## Cu (Fm-3m), randomly placed P atoms on Cu sites, 2.9 per 100 lattice sites
GGA-PBEsol results
r.m.s. atomic displacement √⟨u²⟩ relative to the lattice sites: 0.03 angstrom
largest principal strain against the perfect crystal at equal volume (in any cell, uncertain by up to 2 points): 0.8 %

## Hf2Si (I4/mcm, tetragonal), randomly distributed Hf_Si substitutional defects, 19% of Si sites, equivalent to 6.2 per 100 total lattice sites
GGA-PBEsol results
r.m.s. atomic displacement √⟨u²⟩ relative to the lattice sites: 0.11 angstrom
largest principal strain against the perfect crystal at equal volume (in any cell, uncertain by up to 2 points): 1.9 %

## ruthenium aluminide (RuAl) (No. 221), random distribution of F on the Ru sublattice, 2.8 per 100 lattice sites, or 6% of the Ru sites
GGA-PBEsol results
remark: many defects may have changed form on relaxing
r.m.s. atomic displacement √⟨u²⟩ relative to the lattice sites: 0.16 angstrom
largest principal strain against the perfect crystal at equal volume (in any cell, uncertain by up to 2 points): 0.1 %

## TiC (Fm-3m), randomly placed C vacancies, 2.9 per 100 lattice sites, or 6% of the C sites
GGA-PBEsol results
r.m.s. atomic displacement √⟨u²⟩ relative to the lattice sites: 0.04 angstrom
largest principal strain against the perfect crystal at equal volume (in any cell, uncertain by up to 2 points): 0.1 %

## CoSi (P2_13, cubic), randomly distributed Ge_Si substitutional defects, 6% of Si sites, equivalent to 3.1 per 100 total lattice sites
GGA-PBEsol results
r.m.s. atomic displacement √⟨u²⟩ relative to the lattice sites: 0.02 angstrom
largest principal strain against the perfect crystal at equal volume (in any cell, uncertain by up to 2 points): 0.1 %

## CoSi2 (Fm-3m, cubic), random vacancies on the Co sublattice, 36% of Co sites, equivalent to 12.1 per 100 total lattice sites
GGA-PBEsol results
r.m.s. atomic displacement √⟨u²⟩ relative to the lattice sites: 0.12 angstrom
largest principal strain against the perfect crystal at equal volume (in any cell, uncertain by up to 2 points): 0.5 %

## VAl3 (I4/mmm, tetragonal), atomic site-swapping disorder, tetragonal D022, degree of long-range order 0.00 on a scale from 0 for random to 1 for ordered
GGA-PBEsol results
remark: a cell changed shape, which a film might not allow
r.m.s. atomic displacement √⟨u²⟩ relative to the lattice sites: 0.11 angstrom
largest principal strain against the perfect crystal at equal volume (in any cell, uncertain by up to 2 points): 6.4 %

## Mo2N (I4_1/amd, tetragonal), randomly distributed Cl_N substitutional defects, 9% of N sites, equivalent to 3.1 per 100 total lattice sites
GGA-PBEsol results
remark: the perfect host distorts too; even the perfect host changes shape in PBEsol, so it may not keep this structure; not fully relaxed
r.m.s. atomic displacement √⟨u²⟩ relative to the lattice sites: 0.18 angstrom
largest principal strain against the perfect crystal at equal volume (in any cell, uncertain by up to 2 points): 0.5 %

## Mo5Si3 (I4/mcm, tetragonal), random vacancies on the Si sublattice, 17% of Si sites, equivalent to 6.2 per 100 total lattice sites
GGA-PBEsol results
r.m.s. atomic displacement √⟨u²⟩ relative to the lattice sites: 0.08 angstrom
largest principal strain against the perfect crystal at equal volume (in any cell, uncertain by up to 2 points): 0.9 %

## AlCo (Pm-3m, cubic), random vacancies on the Co sublattice, 6% of Co sites, equivalent to 2.8 per 100 total lattice sites
GGA-PBEsol results
r.m.s. atomic displacement √⟨u²⟩ relative to the lattice sites: 0.04 angstrom
largest principal strain against the perfect crystal at equal volume (in any cell, uncertain by up to 2 points): 0.2 %

## CaAl4 (I4/mmm, tetragonal), random vacancies on the Ca sublattice, 30% of Ca sites, equivalent to 6.0 per 100 total lattice sites
GGA-PBEsol results
remark: a cell changed shape, which a film might not allow
r.m.s. atomic displacement √⟨u²⟩ relative to the lattice sites: 0.11 angstrom
largest principal strain against the perfect crystal at equal volume (in any cell, uncertain by up to 2 points): 3.7 %

## NbSi2 (P6222), randomly placed interstitial O atoms, 5.8 per 100 lattice sites
GGA-PBEsol results
r.m.s. atomic displacement √⟨u²⟩ relative to the lattice sites: 0.16 angstrom
largest principal strain against the perfect crystal at equal volume (in any cell, uncertain by up to 2 points): 0.6 %
average number of silicon atoms coordinating an interstitial: 2
average number of niobium atoms coordinating an interstitial: 0.2

## TiN (Fm-3m), randomly placed Ti vacancies, 2.9 per 100 lattice sites, or 6% of the Ti sites
GGA-PBEsol results
r.m.s. atomic displacement √⟨u²⟩ relative to the lattice sites: 0.06 angstrom
largest principal strain against the perfect crystal at equal volume (in any cell, uncertain by up to 2 points): 0.1 %

## PtSi (Pnma, orthorhombic), randomly distributed Si_Pt substitutional defects, 24% of Pt sites, equivalent to 12.0 per 100 total lattice sites
GGA-PBEsol results
remark: the perfect host distorts too; part may come from the host's own distortion; the lattice partly rebuilt itself on relaxing; a cell changed shape, which a film might not allow; not fully relaxed
r.m.s. atomic displacement √⟨u²⟩ relative to the lattice sites: 0.41 angstrom
largest principal strain against the perfect crystal at equal volume (in any cell, uncertain by up to 2 points): 6.1 %

## W2N (I4_1/amd, tetragonal), randomly distributed Si_W substitutional defects, 9% of W sites, equivalent to 6.2 per 100 total lattice sites
GGA-PBEsol results
remark: many defects may have changed form on relaxing
r.m.s. atomic displacement √⟨u²⟩ relative to the lattice sites: 0.21 angstrom
largest principal strain against the perfect crystal at equal volume (in any cell, uncertain by up to 2 points): 1.2 %

## IrSi (Pnma, orthorhombic), random vacancies on the Si sublattice, 24% of Si sites, equivalent to 12.0 per 100 total lattice sites
GGA-PBEsol results
remark: part may come from the host's own distortion; a cell changed shape, which a film might not allow
r.m.s. atomic displacement √⟨u²⟩ relative to the lattice sites: 0.23 angstrom
largest principal strain against the perfect crystal at equal volume (in any cell, uncertain by up to 2 points): 8.8 %

## Al3Ru2 (I4/mmm, tetragonal), random vacancies on the Ru sublattice, 15% of Ru sites, equivalent to 6.0 per 100 total lattice sites
GGA-PBEsol results
r.m.s. atomic displacement √⟨u²⟩ relative to the lattice sites: 0.09 angstrom
largest principal strain against the perfect crystal at equal volume (in any cell, uncertain by up to 2 points): 1.3 %

## Ir (Fm-3m), randomly placed interstitial B atoms, 12.0 per 100 lattice sites
GGA-PBEsol results
r.m.s. atomic displacement √⟨u²⟩ relative to the lattice sites: 0.14 angstrom
largest principal strain against the perfect crystal at equal volume (in any cell, uncertain by up to 2 points): 0.4 %
average number of iridium atoms coordinating an interstitial: 6

## NbAl3 (I4/mmm, tetragonal), random vacancies on the Al sublattice, D0₂₂ structure, 12.0 defects per 100 lattice sites, i.e. 16% of the Al sublattice
GGA-PBEsol results
remark: the lattice partly rebuilt itself on relaxing; a cell changed shape, which a film might not allow; not fully relaxed
r.m.s. atomic displacement √⟨u²⟩ relative to the lattice sites: 0.49 angstrom
largest principal strain against the perfect crystal at equal volume (in any cell, uncertain by up to 2 points): 4.1 %

## NiSi2 (Fm-3m, cubic), randomly distributed P_Si substitutional defects, 4% of Si sites, equivalent to 2.9 per 100 total lattice sites
GGA-PBEsol results
r.m.s. atomic displacement √⟨u²⟩ relative to the lattice sites: 0.02 angstrom
largest principal strain against the perfect crystal at equal volume (in any cell, uncertain by up to 2 points): 0.6 %

## HfSi (Pnma), randomly placed Si vacancies, 6.2 per 100 lattice sites, or 12% of the Si sites
GGA-PBEsol results
r.m.s. atomic displacement √⟨u²⟩ relative to the lattice sites: 0.06 angstrom
largest principal strain against the perfect crystal at equal volume (in any cell, uncertain by up to 2 points): 1.1 %

## RhSi (Pnma), randomly placed Si atoms on Rh sites, 12.0 per 100 lattice sites, or 24% of the Rh sites
GGA-PBEsol results
remark: a cell changed shape, which a film might not allow
r.m.s. atomic displacement √⟨u²⟩ relative to the lattice sites: 0.27 angstrom
largest principal strain against the perfect crystal at equal volume (in any cell, uncertain by up to 2 points): 13.2 %

## Al2Au (Fm-3m, cubic), random vacancies on the Au sublattice, 17% of Au sites, equivalent to 5.8 per 100 total lattice sites
GGA-PBEsol results
remark: many defects may have changed form on relaxing
r.m.s. atomic displacement √⟨u²⟩ relative to the lattice sites: 0.20 angstrom
largest principal strain against the perfect crystal at equal volume (in any cell, uncertain by up to 2 points): 1.2 %

## TiAl (P4/mmm), randomly placed Ti vacancies, 5.9 per 100 lattice sites, or 12% of the Ti sites
GGA-PBEsol results
remark: a cell changed shape, which a film might not allow
r.m.s. atomic displacement √⟨u²⟩ relative to the lattice sites: 0.07 angstrom
largest principal strain against the perfect crystal at equal volume (in any cell, uncertain by up to 2 points): 3.3 %